Simulation summary

## Sc2Cu2Zn3 (C2/m)
vdW-DF3-opt1 results
remark: doubtful: it includes the strain energy of another functional's geometry
E_form: -0.33 eV/atom

## NiSe (R-3m), Sb substituting for Ni, 1 in 14
optB88-vdW results
remark: doubtful: it includes the strain energy of another functional's geometry
ΔE_sub: 1.26 eV

## Cu2In3GaTe8 (F222)
r2SCAN results
ρ: 5.739 g/cm^3
nearest-neighbor distance averaged over all atoms: 2.637 angstrom
unit cell dimension a: 11.93 angstrom
lattice constant b: 12.07 angstrom
cell parameter along the c axis: 12.55 angstrom
average bond length from Ga to its 4 closest atoms: 2.652 angstrom

## Nb2Ir2In(100) surface (P4/mbm), slab thickness = 11.5 Å
MGGAC results
DOS within ~0.2 eV of EF: 0.721 states/eV per atom

## plattnerite (PbO2), (100) slab, slab thickness = 12.5 Å
LDA (VWN) results
remark: doubtful: it includes the strain energy of another functional's geometry
specific surface energy: 1.06 J m-2

## Ti2MoGe6 (C222), (001) surface, 20.1 Å film
r2SCAN+rVV10 results
remark: doubtful: it includes the strain energy of another functional's geometry
specific surface energy: 1.82 J m-2

## PtZn4Co4 (Cm)
PBEsol results
magnetic moment per atom: 0.57 μB per atom

## InGa3Se3S, substitutional Zn impurity at the Ga site (next to 1 In, 1 S and 2 Se) in a sheet, substituted fraction x = 1/12
HISS results
remark: doubtful
VBM depth below vacuum: 6.39 eV

## Ta3V7Ge6 (P-62m), C substituting for Ge (next to 2 Ge, 2 Ta and 7 V), 1 in 12
r2SCAN+SOC results
DOS within ~0.4 eV of EF: 0.595 states/eV per atom

## cubic YSn3(111) surface, slab thickness = 10.7 Å
r2SCAN results
vacuum work function: 3.89 eV

## SrPdMnGe2 (I-4m2)
HSE06 results
remark: doubtful: it includes the strain energy of another functional's geometry
E_form: -0.59 eV/atom

## CaLaSi2(001) surface (Cmcm), slab thickness = 13.1 Å
r2SCAN+D3(BJ) results
DOS within ~0.2 eV of EF: 0.427 states/eV per atom